{"formula": "As2La4Si", "sg": "I-42d, no. 122", "case": "(211) facet, outermost layer 2 La, subsurface 2 La and SiAs", "xc": "r2SCAN+rVV10", "work function Φ [eV]": 2.3}
{"formula": "YSc4O", "sg": "Cmcm", "case": "(021) surface, ending in Sc over Sc and ScO", "xc": "DFT (r2SCAN)", "work function Φ [eV]": 3.2}